Computed values

SrPdSb (P-6m2), (11-20) surface, 9.1 Å film by PET-OMat-S (machine-learned potential) => surface energy γ 0.75 J m⁻²